Simulation summary

compound, system, functional, remark, "Zn 1s binding energy shift without final-state effects, relative to the Zn average in the defect-free film [eV]", initial-state ΔBE(Zn 1s) vs. the same atom without the defect [eV]
a-InGaZnO4, "Zn atom (bonded to 4 O; 2.72 Å from the defect) at an O vacancy holding one H (charge -1; as H on metal; the missing O was bonded to 1 In, 1 Ga and 1 Zn; nearest metals Ga at 1.8 Å, Zn at 2.1 Å, In at 2.6 Å, Zn at 2.7 Å and Zn at 3.3 Å)", r2SCAN, "not checked against measurements; a learned potential made the glass; it may ionize in a larger cell; metals trap two of the electrons, and in HSE06 such forms are almost never as stable as charge +1; includes a lasting rearrangement of the glass; without the cell's charged background, about 0.2 eV higher per unit of positive charge; with the core hole its sign may differ", 0.10, 0.14